{"compound": "BiIn", "space_group": "P-6m2", "method": "AM05", "density of states within about 0.2 eV of the Fermi energy [states/eV per atom]": 0.518, "average band velocity magnitude at EF [10⁵ m/s]": 10.68}